First-principles data

| Crystal | Space group | Method | Largest longitudinal piezoelectric strain coefficient [pC/N] | Largest longitudinal piezoelectric stress coefficient [C/m²] | Largest transverse coefficient e31,f of a clamped film [C/m²] | Hydrostatic piezoelectric coefficient [pC/N] | Least principal strain coefficient in a field along the polar axis [pC/N] | Largest piezoelectric shear coefficient [pC/N] |
|---|---|---|---|---|---|---|---|---|
| NiMgP2O7 | C2 | r2SCAN+U | 2.5 | 0.22 | 0.53 | 0.4 | -0.9 | 6.8 |